* 4H-silicon carbide (P6₃mc), complex of a H interstitial and Cl at the C position (Hᵢ–Cl(C)), 4H polytype, charge -1, spin 1/2, on the hexagonal site of C, about C1 symmetry, nucleus: H with 1 Si at 1.49 Å, part of the defect, 5.26 Å from the atom with the most spin: r2SCAN on HSE06 geometries ¹H isotropic hyperfine coupling constant -0.24 MHz, axial component b of the ¹H hyperfine tensor (with A∥ = a + 2b) 0.27 MHz, net spin within the atom's Voronoi cell 0.000 electrons